First-principles data

With r2SCAN+D3(BJ), we obtain for a two-dimensional (2D) nanosheet of ordered GaTe0.5Se0.5 a heat of formation of -0.46 eV/atom.
With r²SCAN, we obtain for CaIrPtGe2 in P4/nmm a DOS within ~0.4 eV of E_F of 0.348 states/eV per atom.